When complex of one Ta atom on an Si site and one Si vacancy in tantalum silicide (Ta$_2$Si) in I4/mcm, tetragonal is calculated with PBEsol (remark: not checked against measurements), the binding energy (positive if they attract) (Si vacancy and Ta on Si's site) is 0.89 eV.
We ran rev-vdW-DF2 on Ta_W–V_S complex in free-standing monolayer 2H-WS$_2$ (remark: not checked against measurements) and found that its binding energy (positive if they attract) (between neutral defects) is 0.04 eV.
We ran rev-vdW-DF2 on a vacancy of Se beside a vacancy of Se across the layer in free-standing monolayer 2H-WSe2 (remark: not checked against measurements) and found that its binding energy (positive if they attract) (between neutral defects) is 0.51 eV.
We ran HSE06 on Sb on Sn's site beside a vacancy of S in free-standing monolayer 1T-SnS2 (remark: not checked against measurements) and found that its binding energy (positive if they attract) (between neutral defects) is 0.79 eV.
When Mo–S divacancy in freestanding monolayer 2H-MoS$_2$ is calculated with HSE06 (remark: not checked against measurements), the binding energy (positive if they attract) (between neutral defects) is 2.14 eV.
We ran rev-vdW-DF2 on O substituting for Te beside an empty Te site in the other Te sublayer of an unsupported 2H-MoTe$_2$ monolayer (remark: not checked against measurements) and found that its binding energy (positive if they attract) (between neutral defects) is 0.51 eV.
When complex of one Al atom on an Lu site and one Lu vacancy in Al$_3$Lu intermetallic in Pm-3m, cubic is calculated with RPBE (remark: not checked against measurements), the binding energy (positive if they attract) (Lu vacancy and Al on Lu's site) is 0.02 eV.
When complex of one Cu atom on an Al site and one Al vacancy in Cu$_2$Al$_3$ intermetallic in P-3m1, trigonal is calculated with PBEsol (remark: not checked against measurements; its lowest form is Cu vacancy plus 2 × Cu on Al's site), the binding energy (positive if they attract) (Cu vacancy and 2 × Cu on Al's site) is 0.37 eV.
We ran RPBE on complex of one Pt atom on an Al site and one Al vacancy in PtAl$_2$ intermetallic in Fm-3m, cubic (remark: not checked against measurements; its lowest form is 2 × Al vacancy plus Pt interstitial) and found that its binding energy (positive if they attract) (2 × Al vacancy and Pt interstitial) is 0.58 eV.
When complex of one Si atom on an Mo site and one Mo vacancy in molybdenum silicide (Mo$_3$Si) in Pm-3n, cubic is calculated with RPBE (remark: not checked against measurements), the binding energy (positive if they attract) (Mo vacancy and Si on Mo's site) is 0.14 eV.
We ran RPBE on complex of one Si atom on an W site and one W vacancy in tungsten silicide (W$_5$Si$_3$) in I4/mcm, tetragonal (remark: not checked against measurements) and found that its binding energy (positive if they attract) (W vacancy and Si on W's site) is -0.47 eV.
We ran HSE06 on complex of Re_Mo and a nearby H adatom in unsupported monolayer 2H-MoSe$_2$ (remark: the same atoms are lower as another defect; not checked against measurements) and found that its binding energy (positive if they attract) (between neutral defects) is 0.70 eV.